Calculated properties

formula & space group & case & method & remark & smallest-magnitude principal value of the ²⁷Al hyperfine tensor [MHz] & intermediate-magnitude principal component of A(²⁷Al) [MHz] & aluminum-27 A-tensor principal value with the largest magnitude [MHz] \\
\hline
wurtzite AlN & P63mc & Sr on Al's site, charge +1, spin 1, about Cs symmetry, nucleus: Al with 4 N at 1.87 to 1.90 Å, 4.51 Å from the atom with the most spin, mean of 2 alike & DFT-HSE06 & the isotropic part lacks core polarization & 0.99 & 1.10 & 3.45 \\